First-principles data

compound & space group & system & method & result \\
\hline
C1 N1 Si1 Zr1 & R3m & on the lattice of AlZrCN & DFT (PBEsol) & density of states within about 0.2 eV of the Fermi level 0.328 states/eV per atom; mean Fermi velocity 5.204 10⁵ m/s; Drude plasma energy (mean over directions) 5.003 eV; Drude plasma energy (in the basal plane) 4.763 eV; Drude plasma energy (along c) 5.453 eV; resistivity times mean free path, ρλ (mean over directions) 11.66 10⁻¹⁶ Ω m² \\
F5 Pd1 Rb2 & P4/mmm & -2.4% biaxial strain in the (100) plane & MS0 & density of states within about 0.2 eV of the Fermi level 0.059 states/eV per atom \\
A15 Cr$_3$Pt & Pm$\bar{3}$n & at 1.5 GPa & HSE06 hybrid DFT & density of states within about 0.2 eV of the Fermi level 0.994 states/eV per atom \\
Ge1 La1 & Pnma & on the lattice of ZrGe & r2SCAN meta-GGA & density of states within about 0.2 eV of the Fermi level 0.749 states/eV per atom \\
Al1 Sc1 Sn1 & I4/mmm & - & HSE06 hybrid DFT & density of states within about 0.2 eV of the Fermi level 0.350 states/eV per atom \\
BaMgSi & P4/nmm & - & r2SCAN meta-GGA & density of states within about 0.2 eV of the Fermi level 0.091 states/eV per atom \\
Co2 Ge2 In1 & P$\bar{3}$m1 & - & SCAN & density of states within about 0.2 eV of the Fermi level 0.337 states/eV per atom \\
ordered AlSb$_{0.5}$As$_{0.5}$ & P4/mmm & +2.4% uniaxial strain along [110], other dimensions held & TM & density of states within about 0.2 eV of the Fermi level 0.508 states/eV per atom; mean Fermi velocity 6.119 10⁵ m/s; uniaxial stress, positive in tension 3.506 GPa \\
Mo1 N2 Ti2 V1 & Imm2 & - & DFT-LDA & density of states within about 0.2 eV of the Fermi level 0.735 states/eV per atom \\
Se1 Ta2 & P4/nmm & +2% biaxial strain in the (001) plane & r2SCAN meta-GGA & density of states within about 0.2 eV of the Fermi level 0.536 states/eV per atom \\
La1 P1 Rh2 Si2 & I4/mmm & - & DFT (PBEsol) & density of states within about 0.2 eV of the Fermi level 0.455 states/eV per atom; shear modulus (Hill average) 29.77 GPa; Young's modulus (Hill average) 82.53 GPa; elastic constant C11 192.4 GPa; elastic constant C12 127.2 GPa; elastic constant C13 70.16 GPa \\
C1 Si1 W2 & Pmn2$_1$ & - & HSEsol+SOC & density of states within about 0.2 eV of the Fermi level 0.356 states/eV per atom \\